LaPrBr₅ (space group P2₁/m) | r2SCAN+rVV10 | b-axis electron effective mass: 1.1 m_0 | me* along [101]: 3.2 m_0 | effective mass mn* for electrons 28° away from [10−1]: 33 m_0
C7H8MnN4O3 (space group P-1) | r2SCAN+rVV10 | effective mass mn* for electrons 8° away from [011]: 1.6 m_0 | effective mass mn* for electrons 17° away from [1−10]: 3.6 m_0 | effective mass mn* for electrons 7° away from [11−1]: 9.0 m_0
Li5CuS3 (space group C2/c) | r2SCAN | c-axis electron effective mass: 0.29 m_0 | b-axis electron effective mass: 0.48 m_0 | electron effective mass perpendicular to the bc plane: 0.50 m_0
BaFe(SO₄)₂ (space group P-1) | r2SCAN+U | electron effective mass along [100]: 9.1 m_0
CsRb₂VSe₄ (space group I-42m) | r2SCAN+rVV10 | ab-plane effective electron mass: 1.4 m_0 | c-axis electron effective mass: 1.0 m_0
Cu2InVS4 (space group Ama2) | r2SCAN | c-axis electron effective mass: 2.8 m_0 | electron effective mass along [100]: 3.7 m_0 | b-axis electron effective mass: 7.2 m_0
RbMgNpTe3 (space group Cmcm) | r2SCAN+rVV10 | c-axis electron effective mass: 2.5 m_0 | electron effective mass along [100]: 2.5 m_0 | b-axis electron effective mass: 22 m_0
MgAlO(PO4) (space group P21/c) | r2SCAN | electron eff. mass (19° off the (100) normal): 0.51 m_0 | effective electron mass m*e (⊥ to that direction): 0.50 m_0